Calculated properties

| Formula | Case | Theory | Remark | Result |
|---|---|---|---|---|
| a-Si3N4 surface bearing 4.3 NH2 groups and 4.3 NH groups per nm² | reaction [C2H3O2]* + Hf(OtBu)4 → OtBu* + [C2H3O2]Hf(OtBu)3 (Hf(OtBu)4 = tetrakis(tert-butoxo)hafnium) at a full inhibitor layer of acetic acid (bound by AcOH + NH2* → C2H3O2* + NH3; 4.3 per nm²), less one molecule per cell,, 1.16 nm² cell | rev-vdW-DF2//r2SCAN+rVV10 | not checked against measurements; an unconfirmed saddle; crowded by its periodic images; its edge-sharing tetrahedra may be unusually reactive; one patch of a glass that a learned potential made; the slab has a lower form | ΔE‡ (from the adsorbed state) 3.23 eV |
| hydroxylated anatase TiO2(001), with 4.7 terminal OH per nm² | reaction O-H* + TiCl4 → O-TiCl3* + HCl (first ligand exchange), 1.28 nm² cell | rev-vdW-DF2//r2SCAN+rVV10 | r2SCAN+rVV10 missed its lab check on barriers; a more strongly bound state lies off this path; other bonds change too | transition-state energy relative to the adsorbed state 0.21 eV; overall reaction barrier, maximum energy rise from any state to a subsequent state, including product desorption 0.58 eV |